First-principles data

tetragonal Ni7GaAs2 (I4/mmm, #139) / r2SCAN meta-GGA / density 8.50 g/cm^3 / energy above the lowest-energy combination of other phases 23 meV per atom / cohesive energy 4.37 eV/atom / DOS(E_F) 0.35 per eV per atom
orthorhombic LaRhIn2 (Cmcm, #63) / r2SCAN meta-GGA / density 8.43 g/cm^3 / energy above the lowest-energy combination of other phases -47 meV per atom / cohesive energy 4.31 eV/atom / DOS(E_F) 0.40 per eV per atom
tetragonal Mn5SiB2 (I4/mcm, #140) / r²SCAN+rVV10 / density 6.71 g/cm^3 / energy above the lowest-energy combination of other phases 28 meV per atom / cohesive energy 4.72 eV/atom / DOS(E_F) 0.52 per eV per atom
LiCaAlN2 (P21/c) / r2SCAN meta-GGA / density 2.98 g/cm^3 / energy above the lowest-energy combination of other phases -23 meV per atom / cohesive energy 4.59 eV/atom
L21 Pd2ZrIn / DFT (PBEsol) / density 9.98 g/cm^3 / energy above the lowest-energy combination of other phases -21 meV per atom / DOS(E_F) 0.69 per eV per atom
cubic Mg3N2 (Ia-3, #206) / r²SCAN+rVV10 / density 2.75 g/cm^3 / energy above the lowest-energy combination of other phases -375 meV per atom / cohesive energy 3.97 eV/atom; vs measured: density 2.72 g/cm³ (X-ray density), cohesive energy 442.96 kcal/mol (enthalpy of atomisation at 298.15 K)
triclinic Li2Se2 (P-1, #2) / r2SCAN meta-GGA / density 3.38 g/cm^3 / energy above the lowest-energy combination of other phases 50 meV per atom
cubic BaSrZrSnO6 (F-43m, #216) / r2SCAN meta-GGA / density 6.24 g/cm^3 / energy above the lowest-energy combination of other phases 20 meV per atom / cohesive energy 6.02 eV/atom
tetragonal CuMg15S16 (I4/mmm, #139) / r²SCANh / density 2.79 g/cm^3 / energy above the lowest-energy combination of other phases 27 meV per atom
orthorhombic HoPdAs (Pnma, #62) / r2SCAN meta-GGA / density 10.15 g/cm^3 / energy above the lowest-energy combination of other phases 0 meV per atom / DOS(E_F) 0.01 per eV per atom
2H-LiNbS2 (P63/mmc) / r²SCAN+rVV10 / density 4.34 g/cm^3 / energy above the lowest-energy combination of other phases -66 meV per atom / cohesive energy 5.16 eV/atom
rhombohedral Zr4C3N (R-3m, #166) / r2SCAN meta-GGA / density 6.71 g/cm^3 / energy above the lowest-energy combination of other phases 5 meV per atom / DOS(E_F) 0.14 per eV per atom
monoclinic Ba2B2O5 (P2_1/c, #14) / r2SCAN meta-GGA / density 4.38 g/cm^3 / energy above the lowest-energy combination of other phases 4 meV per atom / cohesive energy 6.38 eV/atom
Y3RuGe3 (C2/m) / r2SCAN meta-GGA / density 6.54 g/cm^3 / energy above the lowest-energy combination of other phases -3 meV per atom / cohesive energy 5.24 eV/atom / DOS(E_F) 0.42 per eV per atom
orthorhombic LaTa3O9 (Pnma, #62) / r2SCAN meta-GGA / density 8.65 g/cm^3 / energy above the lowest-energy combination of other phases -3 meV per atom / cohesive energy 7.42 eV/atom
AlB2-type HfB2 / r2SCAN meta-GGA / density 11.20 g/cm^3 / energy above the lowest-energy combination of other phases -273 meV per atom / cohesive energy 7.34 eV/atom / DOS(E_F) 0.09 per eV per atom; vs measured: density 11.1 g/cm³ (C32, calculated from X-ray lattice constants), cohesive energy 494 kcal/mol (derived from formation enthalpy at 298 K)
monoclinic CdSb2Se4 (C2/m, #12) / r2SCAN meta-GGA / density 5.60 g/cm^3 / energy above the lowest-energy combination of other phases 16 meV per atom / cohesive energy 2.73 eV/atom
triclinic Ca8NiCoNb8O24 (P-1, #2), no spin / r2SCAN meta-GGA / density 5.18 g/cm^3 / cohesive energy 6.24 eV/atom / DOS(E_F) 0.217 per eV per atom
cubic PaC (Fm-3m, #225), no spin / r2SCAN meta-GGA / density 12.27 g/cm^3 / cohesive energy 7.57 eV/atom / DOS(E_F) 0.772 per eV per atom
rhombohedral Zr3TaZn8 (R3m, #160) / r2SCAN meta-GGA / density 8.44 g/cm^3 / energy above the lowest-energy combination of other phases 27 meV per atom / cohesive energy 3.36 eV/atom / DOS(E_F) 0.39 per eV per atom
lammerite (Cu3(AsO4)2) (P2_1/c, #14) / r2SCAN meta-GGA / density 5.24 g/cm^3 / energy above the lowest-energy combination of other phases -18 meV per atom / cohesive energy 4.17 eV/atom; vs measured: density 5.18 g/cm³ (lammerite)
rhombohedral Nb2CBi2 (R-3m, #166) / r²SCAN+D4 / density 9.73 g/cm^3 / DOS(E_F) 0.46 per eV per atom
FeSi-type RuSi / r2SCAN meta-GGA / density 8.24 g/cm^3 / energy above the lowest-energy combination of other phases -77 meV per atom / cohesive energy 6.14 eV/atom; vs measured: density 8.3 g/cm³ (cubic, T^4)
hexagonal Zr2CBi (P6_3/mmc, #194) / r2SCAN meta-GGA / density 8.90 g/cm^3 / energy above the lowest-energy combination of other phases 1 meV per atom / cohesive energy 6.08 eV/atom / DOS(E_F) 0.45 per eV per atom
tetragonal Cu6TaO8 (I422, #97) / r2SCAN meta-GGA / density 6.02 g/cm^3 / energy above the lowest-energy combination of other phases 124 meV per atom / cohesive energy 4.77 eV/atom / DOS(E_F) 0.31 per eV per atom
rhombohedral Sr2Mg16In (R3m, #160) / r2SCAN meta-GGA / density 2.32 g/cm^3 / energy above the lowest-energy combination of other phases 12 meV per atom / cohesive energy 1.84 eV/atom / DOS(E_F) 0.42 per eV per atom
orthorhombic Ca3Al2Ge2 (Immm, #71) / r2SCAN meta-GGA / density 3.06 g/cm^3 / energy above the lowest-energy combination of other phases -12 meV per atom / cohesive energy 3.64 eV/atom / DOS(E_F) 0.24 per eV per atom
face-centered cubic Zr / r2SCAN meta-GGA / density 6.49 g/cm^3 / energy above the lowest-energy combination of other phases 70 meV per atom / cohesive energy 5.62 eV/atom / DOS(E_F) 1.43 per eV per atom; vs measured: Zr (hcp, P63/mmc): cohesive energy 146 kcal/mol (heat of sublimation); Zr (hexagonal, P63/mmc): density 6.506 g/cm³ (293 K)
orthorhombic TiSn7O16 (Pmmm, #47) / r²SCAN+rVV10 / density 6.65 g/cm^3 / energy above the lowest-energy combination of other phases 15 meV per atom / cohesive energy 5.23 eV/atom
(NS2)(AsF6) (C2/m) / rev-vdW-DF2 / density 2.78 g/cm^3 / energy above the lowest-energy combination of other phases 65 meV per atom; vs measured: density 2.66 g/cm³ (monoclinic, single crystal, 293 K, X-ray density, X-ray diffraction)
Pt2Au13 (P-1) / r2SCAN meta-GGA / density 18.99 g/cm^3 / energy above the lowest-energy combination of other phases 11 meV per atom / cohesive energy 3.68 eV/atom / DOS(E_F) 0.27 per eV per atom
Zr3Cu2Zn (Fd-3m) / r2SCAN meta-GGA / density 7.43 g/cm^3 / energy above the lowest-energy combination of other phases 57 meV per atom / cohesive energy 4.55 eV/atom / DOS(E_F) 1.02 per eV per atom